Simulation summary

Ir2Bi2TeS [P2_1, no. 4]; HSE06; mean bond length at the Te site for 4-fold coordination: 2.666 Å; mean bond length at the S site for 4-fold coordination: 2.563 Å
Ag2Al2TeSe3 [C2, no. 5]; HSE06; mean bond length at the Te site for 4-fold coordination: 2.691 Å; mean bond length at the Se site for 4-fold coordination: 2.548 Å
Be2Hg8Se6TeS3 [C2, no. 5]; r²SCAN; mean bond length at the Te site for 4-fold coordination: 2.659 Å; mean bond length at the S site for 4-fold coordination: 2.518 Å
Mg2Zn8Se2Te3S5 [Pm]; GGA-PBEsol; mean bond length at the Te site for 4-fold coordination: 2.594 Å; mean bond length at the S site for 4-fold coordination: 2.392 Å
Sc4TeSe3Cl4 [Fmm2]; HSE06+D3; mean bond length at the Te site for 4-fold coordination: 2.856 Å
Mg2Cd2Zn4Te3Se5 [Pm]; HSE06; mean bond length at the Te site for 4-fold coordination: 2.704 Å; mean bond length at the Se site for 4-fold coordination: 2.575 Å
Cd5HgS3TeSe2 [Cm, no. 8]; r²SCAN; mean bond length at the Te site for 4-fold coordination: 2.784 Å; mean bond length at the Se site for 4-fold coordination: 2.662 Å
Cd3TeSe2 [C2, no. 5]; GGA-PBEsol; mean bond length at the Te site for 4-fold coordination: 2.823 Å; mean bond length at the Se site for 4-fold coordination: 2.669 Å
Be2Zn4TeSe5 [Cm]; HSE06; mean bond length at the Te site for 4-fold coordination: 2.515 Å; mean bond length at the Se site for 4-fold coordination: 2.416 Å
CdHgZn2Te4 [Pm, no. 6]; GGA-PBEsol; mean bond length at the Te site for 4-fold coordination: 2.726 Å
HfTe3 [P21/m]; rVV10; mean bond length at the Te site for 4-fold coordination: 3.031 Å
AgCdGaTe3 [Cc, no. 9]; HSE06; mean bond length at the Te site for 4-fold coordination: 2.764 Å
Cd2Zn4STe5 [Cm]; HSE06; mean bond length at the Te site for 4-fold coordination: 2.701 Å
Cd2Hg3Se2TeS2 [Pm, no. 6]; GGA-PBEsol; mean bond length at the Te site for 4-fold coordination: 2.780 Å; mean bond length at the S site for 4-fold coordination: 2.570 Å
Cu6V2S4Te3Se [Cm]; r²SCAN; mean bond length at the Te site for 4-fold coordination: 2.561 Å; mean bond length at the Se site for 4-fold coordination: 2.407 Å
Mg2Zn2Te3Se [Pm]; HSE06; mean bond length at the Te site for 4-fold coordination: 2.727 Å; mean bond length at the Se site for 4-fold coordination: 2.539 Å
Cu4Cd2Si2Te3Se5 [Cm, no. 8]; r²SCAN; mean bond length at the Te site for 4-fold coordination: 2.601 Å; mean bond length at the Se site for 4-fold coordination: 2.498 Å
Au2HgSiSTe3 [Cm, no. 8]; GGA-PBEsol; mean bond length at the Te site for 4-fold coordination: 2.723 Å
Be2Zn2Te3Se [Pm, no. 6]; GGA-PBEsol; mean bond length at the Te site for 4-fold coordination: 2.515 Å; mean bond length at the Se site for 4-fold coordination: 2.397 Å
Cd2Hg4Zn6Te3Se9 [Fmm2, no. 42]; r²SCAN; mean bond length at the Te site for 4-fold coordination: 2.714 Å
MgAg2SiTeS3 [Cm, no. 8]; r²SCAN; mean bond length at the Te site for 4-fold coordination: 2.731 Å; mean bond length at the S site for 4-fold coordination: 2.436 Å
Bi4P4Te3S [Pm, no. 6]; GGA-PBEsol; mean bond length at the Te site for 4-fold coordination: 3.105 Å; mean bond length at the S site for 4-fold coordination: 2.845 Å
Rh2As2TeSe [P2_1, no. 4]; HSE06; mean bond length at the Te site for 4-fold coordination: 2.577 Å; mean bond length at the Se site for 4-fold coordination: 2.525 Å
Ag2In2Te3S [C2]; r²SCAN; mean bond length at the Te site for 4-fold coordination: 2.808 Å; mean bond length at the S site for 4-fold coordination: 2.536 Å